DFT results

Calculations on nitrogen on the oxygen site near the interface of a-Al<sub>2</sub>O<sub>3</sub> on a-InGaZnO<sub>4</sub> (layer: amorphous Al<sub>2</sub>O<sub>3</sub>, distance from interface 2: 5.2 Å, bonded atoms: 3 Al) with HSE06 (remark: one site in one model; a metastable level; includes a wider rearrangement of the stack; not converged with the cell's size; an unsure charge correction; this method missed its lab check; includes rebonding) yield a vertical trap level E<sub>T</sub> − E<sub>V</sub>(a-InGaZnO<sub>4</sub>) for charge +2 → +3 of 0.00 eV, a reorganisation energy released in charge state +3 after vertical charge transition from +2 of 1.80 eV and a mass-weighted structural difference between the equilibrium geometries in charge states +3 and +2 of 20.3 amu^½ Å.

Calculations on nitrogen on the oxygen site near the interface of a-SiO<sub>2</sub> on a-InGaZnO<sub>4</sub> (site with 1 Ga, 1 In and 1 Zn neighbors in amorphous InGaZnO<sub>4</sub>, 6.5 Å away from interface 1) with HSE06 (remark: one site in one model; one charge is only metastable; the glass itself may hold the carrier; includes a wider rearrangement of the stack; not converged with the cell's size; an unsure charge correction; this method missed its lab check; includes rebonding) yield a vertical trap level E<sub>T</sub> − E<sub>V</sub>(a-InGaZnO<sub>4</sub>) for charge +3 → +4 of 0.84 eV, a reorganisation energy released in charge state +4 after vertical charge transition from +3 of 2.04 eV and a mass-weighted structural difference between the equilibrium geometries in charge states +4 and +3 of 14.4 amu^½ Å.